Computed values

Formula  Functional  Length of the breaking Zr-C bond in the transition state [Å]  Magnitude of the TS imaginary frequency with the slab atoms held fixed [1/cm]  Q_ads^TS (Bader, net) [e]  Change in forward activation energy on including zero-point energy [eV]
the reaction Zr(C2H5)CpCl2* → ZrCpCl2* + C2H5* on Al-terminated D023-ZrAl3(110)  rev-vdW-DF2  3.30  47  -1.15  -0.01